Computed values

Q: What does r²SCAN give for Zr2AmLaO7 in Imma?
A: The b-axis electron effective mass is 14 m_0, the me*[100] is 21 m_0 and the electron m* (∥ c) is 41 m_0.

Task: estimate the r2SCAN+rVV10 result for C3H3Cu3I3N3 in Pnma.
Answer: b-axis electron effective mass 3.3 m_0, me*[100] 8.4 m_0 and electron m* (∥ c) 9.2 m_0

Task: estimate the r2SCAN+rVV10 result for C14H12Cl2OS in P1.
Answer: electron effective mass at 11° from the c axis 12 m_0 and electron mass in a direction 19° away from the perpendicular to the b–c plane 24 m_0

Q: What does r2SCAN+rVV10 give for OsTlHCl6 in Cm?
A: The electron m* at 4° relative to the a axis is 5.7 m_0, the b-axis electron effective mass is 8.6 m_0 and the effective mass of electrons at an angle of 4° to the normal of the ab plane is 43 m_0.

Q: What does r2SCAN+U give for TiGa2CoO6 in R3?
A: The me* (∥ ab) is 3.5 m_0 and the electron m* (∥ c) is 13 m_0.

Q: What does r²SCAN give for KAuSe2O8 in C2/m?
A: The b-axis electron effective mass is 0.68 m_0 and the electron mass in a direction 11° away from the perpendicular to the b–c plane is 8.6 m_0.

Q: What does r2SCAN+rVV10 give for Cs3Mg2HgCl9 in P-3m1?
A: The me* (∥ ab) is 0.38 m_0 and the electron m* (∥ c) is 0.51 m_0.

Q: What does r²SCAN give for CuReO4 (copper(I) perrhenate) in I41cd?
A: The me* (∥ ab) is 5.7 m_0 and the electron m* (∥ c) is 10 m_0.